Simulation summary

Task: estimate the r²SCAN-D4//ωB97X-D3(BJ) result for the gas-phase reaction HfI4 + cyclo[CH2SiH2CH2SiH2] → Hf(CH2SiH2CH2SiH2I)I3 (second reactant: a molecular model of a carbosilane ring of two Si; surface modeled: a low-k organosilicate) (remark: not checked against measurements; the new group bends back onto the metal, which a surface may not allow; the bond is only partly broken in the product).
Answer: ΔH of reaction at 298 K -3.7 kJ mol⁻¹

Q: What does ωB97M-V//PBE0-D3(BJ) give for the gas-phase reaction AlEt3 + H2O → AlEt2(OH) + C2H6 (remark: not checked against measurements)?
A: The enthalpy change of the reaction at 298 K is -151.6 kJ mol⁻¹, the Gibbs free energy of reaction at 298 K and 1 bar is -153 kJ mol⁻¹, the Gibbs free energy of reaction at 500 K and 1 bar is -155 kJ mol⁻¹ and the Gibbs free energy of reaction at 700 K and 1 bar is -157 kJ mol⁻¹.

Q: What does r²SCAN-D4//ωB97X-D3(BJ) give for the gas-phase ligand-exchange reaction WCl₅ + SiH(CH₃)₃ → WHCl₄ + SiCl(CH₃)₃ (remark: not checked against measurements; strong spin-orbit coupling is left out)?
A: The ΔH of reaction at 298 K is -22.9 kJ mol⁻¹.

Q: What does ωB97M-V//ωB97X-D3(BJ) give for the gas-phase ligand exchange TaI5 + AlCl3 → TaClI4 + AlCl2I (remark: not checked against measurements)?
A: The ΔH of reaction at 298 K is -7.3 kJ mol⁻¹, the Gibbs free energy of reaction at 100 °C and 1 bar is -14.6 kJ mol⁻¹, the Gibbs free energy of reaction at 200 °C and 1 bar is -16.9 kJ mol⁻¹, the Gibbs free energy of reaction at 300 °C and 1 bar is -19.2 kJ mol⁻¹ and the Gibbs free energy of reaction at 400 °C and 1 bar is -21.5 kJ mol⁻¹.